transition-state theory on HSE06-D3(BJ)//r2SCAN+rVV10 gives 1,2-ethanedithiol adsorbed on non-crystalline SiO2 with 4.1 surface OH groups per square nanometer (surface cell area 1.45 nm²) (remark: not checked against measurements; one patch of a glass that a learned potential made; the slab has a lower form) an Arrhenius E_a for molecular desorption at 250 °C of 0.91 eV, a log10 k_des (k_des in s⁻¹) for desorption of the intact molecule at 150 °C of 5.7, a log10 k_des (k_des in s⁻¹) for desorption of the intact molecule at 250 °C of 7.8, a log10 k_des (k_des in s⁻¹) for desorption of the intact molecule at 350 °C of 9.1 and a log10 k_des (k_des in s⁻¹) for desorption of the intact molecule at 450 °C of 10.1.

DD-PBE0 gives oxygen interstitial (O_i) in low-density amorphous InGaZnO4, density 5.24 g/cc (at a site where it rests at charge 0 as a peroxide ion, with O bonded to Ga at 1.93 Å, In at 2.14 Å, and O bonded to In at 2.24 Å, Zn at 2.31 Å, In at 2.31 Å) (remark: a learned potential made the glass; not checked against measurements, and a related check on crystals missed; one site in one model) a trap depth E_c − E_t (0/-2) of 1.26 eV and a trap level E_t − E_v (0/-2) of 2.40 eV.